{"compound": "wet-etch cleavage of the Si-C bond of SiF3-CH2F by HF in water (cluster stand-in for an as-deposited or plasma-exposed low-k film)", "system": "3 added explicit waters, c(etchant) = 1 mol/L, along the associative path", "method": "r2SCAN-D4/SMD//B3LYP-D4", "remark": "this method missed its lab check", "Gibbs free energy barrier at 25 °C (largest rise from the reactants or any preceding minimum, including off-path minima) [kJ mol⁻¹]": 117.4, "common logarithm of the transition-state theory (TST) rate per bond per second in 1 molar etchant at 25 °C": -7.8}
{"compound": "cleavage of the Si–O bond by HF in water for the SiF3-OSiH3 cluster model of SiO2", "system": "4 added explicit waters, c(etchant) = 1 mol/L, along the associative path", "method": "ωB97M-V/SMD//B3LYP-D4", "remark": "this method missed its lab check", "Gibbs free energy barrier at 25 °C (largest rise from the reactants or any preceding minimum) [kJ mol⁻¹]": 26.6, "common logarithm of the transition-state theory (TST) rate per bond per second in 1 molar etchant at 25 °C": 8.1}
{"compound": "Ge–O bond cleavage in Ge(OH)3-OSiH3 (a cluster model of SiGe oxide) by HF in aqueous solution", "system": "4 added explicit waters, c(etchant) = 1 mol/L, along the associative path", "method": "PBE0-D3(BJ)/SMD//B3LYP-D4", "remark": "this method missed its lab check", "Gibbs free energy barrier at 25 °C (largest rise from the reactants or any preceding minimum) [kJ mol⁻¹]": 39.1, "common logarithm of the transition-state theory (TST) rate per bond per second in 1 molar etchant at 25 °C": 6.0}
{"compound": "H3PO4-assisted hydrolysis of the Si–O bond in Si(OH)3-OSn(OH)3 (tin silicate cluster model) in aqueous solution", "system": "1 M etchant, 3 more waters treated explicitly, associative channel, distinct from the lowest-lying path found", "method": "ωB97M-V/SMD//B3LYP-D4", "remark": "this method missed its lab check; the metal has fewer neighbors than in many solids, so may react far more easily than its film; the metal may hold too few waters; forms with a further bridge, which can be much lower, were left out", "Gibbs free energy barrier at 25 °C (largest rise from the reactants or any preceding minimum) [kJ mol⁻¹]": 69.1}
{"compound": "acid-hydrolytic rupture of the Si–N linkage of SiF3-NHSi(OH)3 (a molecular model of silicon nitride) by H3O⁺ in aqueous media", "system": "1 M etchant, 3 more waters treated explicitly, associative channel, distinct from the lowest-lying path found", "method": "ωB97M-V/SMD//B3LYP-D4", "remark": "this method missed its lab check; ωB97M-V's Si-N barriers are far below those from measured etch rates", "Gibbs free energy barrier at 25 °C (largest rise from the reactants or any preceding minimum) [kJ mol⁻¹]": 59.5}
{"compound": "the aqueous cleavage of the Sn-O bond of Sn(OH)2F-OSn(OH)3 (a cluster model of SnO2) by H2O2 (keeping its O-O bond)", "system": "3 further explicit waters, etchant at 1 mol/L, a path on which the metal first binds the new group", "method": "LC-ωPBE-D3(BJ)/SMD//B3LYP-D4", "remark": "this method missed its lab check; the metal has fewer neighbors than in many solids, so may react far more easily than its film; the metal may hold too few waters; ωB97M-V's barriers on metals are below measured ones; forms with a further bridge, which can be much lower, were left out", "Gibbs free energy barrier at 25 °C (largest rise from the reactants or any preceding minimum) [kJ mol⁻¹]": 48.3, "common logarithm of the transition-state theory (TST) rate per bond per second in 1 molar etchant at 25 °C": 4.3}
{"compound": "aqueous H2O2 oxidation, with HCl participating, of the Si–Ge bond in a cluster mimicking SiGe (SiH(GeH3)(OH)-GeH3)", "system": "+3 explicit H2O, [preassociated etchant] = 1 M, stepwise oxidation", "method": "PBE0-D3(BJ)/SMD//B3LYP-D4", "remark": "this method missed its lab check; ωB97M-V's barriers for Ge and SiGe are far above those from measured etch rates", "Gibbs free energy barrier at 25 °C (largest rise from the reactants or any preceding minimum) [kJ mol⁻¹]": 81.4, "log10 of the reaction rate per bond in 1/s from the Eyring equation at 25 °C with the preassociated etchant complex at 1 M": -1.5}
{"compound": "the aqueous cleavage of the Ge-Si bond of GeH(OH)2-SiH3 (a cluster model of SiGe) by HF with H3O⁺", "system": "3 further explicit waters, etchant at 1 mol/L, its parts already together, associative path", "method": "PBE0-D3(BJ)/SMD//B3LYP-D4", "remark": "this method missed its lab check; ωB97M-V's barriers for Ge and SiGe are far above those from measured etch rates", "Gibbs free energy barrier at 25 °C (largest rise from the reactants or any preceding minimum, including off-path minima) [kJ mol⁻¹]": 167.8, "log10 of the reaction rate per bond in 1/s from the Eyring equation at 25 °C with the preassociated etchant complex at 1 M": -16.6}